Re1 S1 Se3 W1 (space group P3m1, No. 156) (at 2 gigapascals) was studied in PBEsol, where its average DOS within approximately ±0.2 eV of the Fermi level equals 0.521 states/eV per atom and its maximum spin magnetic moment on a single atom equals 0.000 Bohr magnetons.
Within PBEsol, intermetallic IrRu3 (space group Pm-3m, No. 221) is found to have an average DOS within approximately ±0.2 eV of the Fermi level of 0.914 states/eV per atom and an avg. Fermi velocity vF of 6.676 10⁵ m/s.
intermetallic TlHg3 (space group Pm-3m, No. 221) (same cell size and shape as MgHg3) was studied in vdW-DF-C09, where its average DOS within approximately ±0.2 eV of the Fermi level equals 0.266 states/eV per atom.
Within PBEsol, rock-salt HfC is found to have an average DOS within approximately ±0.2 eV of the Fermi level of 0.144 states/eV per atom.
Within rVV10, the gold scandium oxide AuScO2 (space group P4/mmm, No. 123) is found to have an average DOS within approximately ±0.2 eV of the Fermi level of 0.610 states/eV per atom and an avg. Fermi velocity vF of 2.470 10⁵ m/s.
Al2 Ge2 Te5 (space group P-3m1, No. 164) (-1.2% biaxial strain parallel to (0001)) was studied in rev-vdW-DF2 (remark: doubtful), where its average DOS within approximately ±0.2 eV of the Fermi level equals 0.128 states/eV per atom.
the hafnium tantalum silicide HfTaSi2 (space group Pmmm, No. 47) was studied in r2SCAN, where its average DOS within approximately ±0.2 eV of the Fermi level equals 0.458 states/eV per atom and its avg. Fermi velocity vF equals 6.407 10⁵ m/s.
C1 Cu3 S1 (space group Pmmm, No. 47) was studied in PBE, where its average DOS within approximately ±0.2 eV of the Fermi level equals 0.735 states/eV per atom.
Within PBE, MgHg2PAs (space group P3m1) is found to have an average DOS within approximately ±0.2 eV of the Fermi level of 0.248 states/eV per atom.
the lanthanum sulfide LaS (space group Fm-3m, No. 225) (same cell size and shape as LuS) was studied in WC, where its average DOS within approximately ±0.2 eV of the Fermi level equals 0.421 states/eV per atom and its avg. Fermi velocity vF equals 8.772 10⁵ m/s.
MgW (space group Cmmm) (-1% biaxial strain in the (010) plane) was studied in r2SCAN, where its average DOS within approximately ±0.2 eV of the Fermi level equals 0.500 states/eV per atom.
Ta3Nb2C5 (space group R-3m) (+2% uniaxial strain along [11-20]) was studied in RPBE, where its average DOS within approximately ±0.2 eV of the Fermi level equals 0.335 states/eV per atom.